Task: estimate the r²SCAN+D3(BJ) result for tantalum molybdenum sulfide (TaMo3S8) (space group P-6m2, No. 187).
Answer: volume 18.2 Å³ per atom